| crystal | symmetry | theory | result |
|---|---|---|---|
| Ba4AuSe3 | Pm-3m | r2SCAN+rVV10 | Ba 5d partial density of states at the Fermi level per eV per Ba atom 0.43; Au 5d partial density of states at the Fermi level per eV per Au atom 0.022; Se 4p partial density of states at the Fermi level per eV per Se atom 0.029 |
| Ba2PdZn4Ga3 | P-4m2 | r2SCAN meta-GGA | Ba 5d partial density of states at the Fermi level per eV per Ba atom 0.60; Pd 4d partial density of states at the Fermi level per eV per Pd atom 0.23; Zn 3d partial density of states at the Fermi level per eV per Zn atom 0.013; Ga 4s partial density of states at the Fermi level per eV per Ga atom 0.034; Ga 4p partial density of states at the Fermi level per eV per Ga atom 0.73 |
| monoclinic TiPd8In2 | C2/m, monoclinic | r2SCAN meta-GGA | Ti 3d partial density of states at the Fermi level per eV per Ti atom 1.28; Pd 4d partial density of states at the Fermi level per eV per Pd atom 0.28; In 5s partial density of states at the Fermi level per eV per In atom 0.10; In 5p partial density of states at the Fermi level per eV per In atom 0.36 |
| tetragonal ScFe12 | I4/mmm, tetragonal | r2SCAN meta-GGA | Sc 3d partial density of states at the Fermi level per eV per Sc atom 0.23; Fe 3d partial density of states at the Fermi level per eV per Fe atom 0.39 |
| rhombohedral CaNi5In | R-3m, rhombohedral | r2SCAN meta-GGA | Ca 3d partial density of states at the Fermi level per eV per Ca atom 0.15; Ni 3d partial density of states at the Fermi level per eV per Ni atom 0.69; In 5s partial density of states at the Fermi level per eV per In atom 0.068; In 5p partial density of states at the Fermi level per eV per In atom 0.28 |
| rhombohedral Li2BaCu2P2 | R-3m, rhombohedral | r2SCAN meta-GGA | Ba 5d partial density of states at the Fermi level per eV per Ba atom 0.38; Cu 3d partial density of states at the Fermi level per eV per Cu atom 0.084; P 3p partial density of states at the Fermi level per eV per P atom 0.17 |
| tetragonal Mg2Ni2H5 | P4/mmm, tetragonal | r2SCAN meta-GGA | Ni 3d partial density of states at the Fermi level per eV per Ni atom 0.27; H 1s partial density of states at the Fermi level per eV per H atom 0.049 |
| tetragonal MnAg3Au12 | P4/mmm, tetragonal | r2SCAN meta-GGA | Mn 3d partial density of states at the Fermi level per eV per Mn atom 0.27; Ag 4d partial density of states at the Fermi level per eV per Ag atom 0.032; Au 5d partial density of states at the Fermi level per eV per Au atom 0.090 |